{"formula": "SnSiGe2", "sg": "P3m1", "case": "P3m1 ordering, 17% unlike pairs", "xc": "LAK", "calculated band gap [eV]": 0.0}
{"formula": "Ba2LaNbS6", "sg": "C2/m", "case": "-0.8% (001) biaxial strain", "xc": "GGA-PBE", "first-shell S bond distance (max.) [Å]": 2.466, "strain along the (001) plane normal [%]": 0.916}
{"formula": "TiSi2O6", "sg": "C2", "case": "-0.5% biaxial strain in the (100) plane", "xc": "MACE-MPA-0 (machine-learned potential)", "average volume per atom [Å^3/atom]": 15}
{"formula": "MgCd3Se4", "sg": "P3m1", "xc": "MACE-MPA-0 (machine-learned potential)", "elastic stiffness constant C44 [GPa]": 12.24}